Calculated properties

Mg₃OSe₂ (space group No. 71) / r2SCAN / onset of the high-absorption region (α ≥ 10/μm): 4.290 eV / power reflection coefficient at 589 nm: 17.52 % / refractive index n (λ = 589 nm): 2.440 / 589 nm extinction coefficient: 0.011 / refractive index n (λ = 193 nm): 2.932 / 193 nm extinction coefficient: 1.742